amorphous In-Ga-Zn oxide (In:Ga:Zn = 1:3:6), Ga atom (bonded to 5 O; 3.53 Å from the defect) at an O vacancy holding one H (charge -1; as H on metal; the missing O was bonded to 1 In, 1 Ga and 2 Zn; nearest metals Zn at 1.5 Å, Ga at 1.7 Å, Zn at 2.0 Å, In at 2.6 Å and Ga at 3.5 Å) / r2SCAN (remark: such values missed their lab check; a learned potential made the glass; metals trap two of the electrons, and in HSE06 such forms are almost never as stable as charge +1) / quadrupole coupling C_Q of ⁷¹Ga 25.5 MHz / field-gradient asymmetry η 0.69
third transition state in the aqueous cleavage of the Si-O bond of Si(OH)3-OB(OH)3⁻ (a cluster model of borosilicate glass) by HF with H3PO4, 3 further explicit waters, etchant at 1 mol/L, its parts already together, associative path; at this point: Si-O breaks / ωB97M-V/SMD//B3LYP-D4 / Si-O Wiberg bond order (bond to the leaving group) 0.20 / intrinsic atomic orbital charge on the central Si 1.96 e / intrinsic atomic orbital charge on the leaving O -0.75 e
bare monoclinic HfO2(-111), band of the antisymmetric Si-C stretch of CH3 bonded to Si (mixed with the rock of CH3 bonded to Si; 2 modes per cell) at the reacting site after the step SiMe3(NMe2) → SiMe3* + NMe2*, 1.3 nm² cell / r2SCAN+rVV10 (remark: such values missed their lab check in r2SCAN+rVV10; the product may have lower forms) / harmonic wavenumber (intensity-weighted mean) 683 cm-1 / harmonic wavenumber with D in place of H 558 cm-1
oxygen-deficient ferroelectric o-phase ZrO₂ (Pca2_1), uncompensated, O-site vacancy fraction 1.56%, (111) film strained +2% biaxially, Zr₃₂O₆₃ model cell, uniform switching in which each polar layer turns spacer and each spacer turns polar / LDA (remark: not checked against measurements) / switching barrier 29.4 meV per formula unit / energy of the reversed state relative to the start, with the dopants left in place 6.8 meV per formula unit / spontaneous polarization (half the charge switched along c) 52.1 μC/cm²
cubic molybdenum (Im3̄m, No. 229), Mg_Mo + N_i defect complex, supercell with 108 lattice sites / r2SCAN / Mg-N distance (in the most stable configuration found) 1.91 Å
wurtzite gallium nitride (P6₃mc, No. 186), Nᵢ-Sc(Ga), charge +2, spin 1/2, about Cs symmetry, nucleus: Ga with 4 N at 1.92 to 1.97 Å, 4.68 Å from the atom with the most spin, mean of 2 alike / r2SCAN on HSE06 geometries (remark: the sign means little, as η is near 1) / quadrupole coupling eQVzz/h of ⁶⁹Ga -9.84 MHz
Br-terminated Si(100)-(2×1), one Br per dimer atom, after substituting F for 0.8 Br per nm², 1.18 nm² surface cell / r2SCAN+rVV10 (remark: from a provisional projection) / mean F-Si ICOHP (added F bonded to 1 Si) -8.15 eV / mean F-Si bond order ICOBI (added F bonded to 1 Si) 0.67
amorphous In-Ga oxide (In:Ga = 1:1), Ga atom (bonded to 4 O; 3.84 Å from the defect) at an O vacancy holding one H (charge +1; as H on metal; the missing O was bonded to 2 In and 1 Ga; nearest metals Ga at 1.7 Å, In at 2.2 Å, In at 2.3 Å, In at 3.6 Å and In at 3.7 Å) / r2SCAN (remark: not checked against measurements; a learned potential made the glass; without the cell's charged background, about 0.2 eV higher per unit of positive charge; with the core hole its sign may differ) / initial-state Ga 1s binding-energy shift (relative to its element's mean in the defect-free film) 0.12 eV / initial-state Ga 1s binding-energy shift (relative to the same atom without the defect) -0.05 eV
the aqueous equilibrium [La(H2PO4)(H2O)8]²⁺ + H2PO4⁻ ⇌ [La(H2PO4)2(H2O)6]⁺ + 2 H2O, ligand, in any protonation state: phosphate / PBE0-D3(BJ)/SMD//B3LYP-D4 with 12 explicit outer waters (remark: the same calculation in ωB97M-V/SMD missed its lab check; the method's mean absolute error on like measurements is 3.3 log units) / log10 of the binding constant at 25 °C 4.9
bare AlN (101̄0) substrate, F atom (bonded to C, and to Al of the surface) of intact adsorbed octafluorocyclobutane, surface concentration Γ = 1.08 nm⁻² / r2SCAN ΔSCF on r2SCAN+rVV10 geometries (remark: not checked against measurements; less sure, as electrons probably drifted into a level that the hole pulls down) / core-level F 1s binding-energy shift (relative to F bonded to C in gaseous C4F8) -0.32 eV / final-state (screening) part of the F 1s shift (relative to F bonded to C in gaseous C4F8) -1.80 eV
reaction Rh(EtCp)(cod)* + H* → Rh(cod)* + EtCpH* on Rh(100), EtCpH: 1-ethylcyclopentadiene, cod: 1,5-cyclooctadiene / harmonic transition-state theory on rev-vdW-DF2 (remark: this method missed its lab check on barriers; an adsorbed state has a lower form, perhaps behind a barrier; the program warned about an electronic state; only an estimate, as no saddle converged) / log10 of the forward rate constant in s⁻¹ (200 °C, per site at unit coverages) 3.0 / log10 of the forward rate constant in s⁻¹ (300 °C, per site at unit coverages) 4.7 / log10 of the forward rate constant in s⁻¹ (400 °C, per site at unit coverages) 5.9
alpha-aluminum oxide, Cuᵢ-Ca(Al), spin-1 center in the +2 charge state, symmetry close to C1 / HSE06 / net spin on all the Al atoms -0.01 electrons / net spin on all the Ca atoms 0.00 electrons / net spin on all the Cu atoms 1.00 electrons / net spin on all the O atoms 1.01 electrons
melt-quenched amorphous InGaZnO₄ (quench rate 3 K/ps), Ga atom (neighbours O at 1.80 and 1.85 Å; H at 1.68 Å; nearest metal Zn at 2.77 Å; 1.66 Å from the defect) with the most spin in its sphere at an O vacancy holding one H (charge 0; as H on metal; the missing O was bonded to 2 In and 1 Ga; nearest metals Ga at 1.7 Å, In at 2.0 Å, In at 2.4 Å, Ga at 3.3 Å and Zn at 3.4 Å) / r2SCAN (remark: a learned potential made the glass; it may ionize in a larger cell; this form is never the stable one in HSE06) / net s spin on the atom (in its PAW sphere) 0.102 electrons / net p spin on the atom (in its PAW sphere) 0.104 electrons / net d spin on the atom (in its PAW sphere) 0.009 electrons
V_Al near the SiO₂/Al₀.₂₅Ga₀.₇₅N interface on the polar faces of Al₀.₂₅Ga₀.₇₅N, 5.8 Å from interface 1 toward the Al₀.₂₅Ga₀.₇₅N bulk, metal-polar (0001) Al₀.₂₅Ga₀.₇₅N/SiO₂ boundary, bonds to 4 N / HISS (remark: one site in one model; a metastable level in HSE06; a broken-symmetry spin state; the same calculation in HSE06 missed its lab check) / transition level above valence band of Al0.25Ga0.75N (+1/0) 1.45 eV
β-phase Si₃N₄(0001) at coverages of 6.0 NH₂ nm⁻² and 6.0 NH nm⁻², reaction N-H* + SiH3(NsBu2) → N-SiH3* + HNsBu2 (first ligand exchange; NsBu2 = di-sec-butylamido), 1.50 nm² supercell / transition-state theory on rev-vdW-DF2//r2SCAN+rVV10 (remark: r2SCAN+rVV10 missed its lab check on barriers) / log10 of the rate constant of crossing the barrier in s⁻¹ (from the adsorbed state, 100 °C) -3.9 / log10 of the rate constant of crossing the barrier in s⁻¹ (from the adsorbed state, 200 °C) -0.5 / log10 of the rate constant of crossing the barrier in s⁻¹ (from the adsorbed state, 300 °C) 1.8 / log10 of the rate constant of crossing the barrier in s⁻¹ (from the adsorbed state, 400 °C) 3.3
reaction Ru(Me-amd)2(CO)2* → Ru(Me-amd)(CO)2* + Me-amd* on Ru(0001) precovered with 15.7 Zn per nm², 1.59 nm² cell, Me-amd: N,N'-dimethylacetamidinate / optB88-vdW//rev-vdW-DF2 (remark: the same calculation in rev-vdW-DF2 missed its lab check on clean surfaces' barriers; the clean surface was searched harder than the layer; DFT didn't follow the whole path; it binds differently on the clean surface) / energy of the transition state less that on the clean surface, both relative to the gas 4.11 eV